Crystal	Case	Functional	Remark	Smallest-magnitude principal value of the ¹¹¹Cd hyperfine tensor [MHz]	Middle-magnitude eigenvalue of the ¹¹¹Cd hyperfine tensor A [MHz]	¹¹¹Cd principal hyperfine coupling of largest magnitude [MHz]
GaN	Cd-for-Ga substitution next to a Mn-for-Ga substitution, charge +1, spin 1, about Cs symmetry, nucleus: Cd with 4 N at 2.15 to 2.28 Å, part of the defect, 3.24 Å from the atom with the most spin	DFT-HSE06	the isotropic part lacks core polarization	-28.5	-28.9	-32.6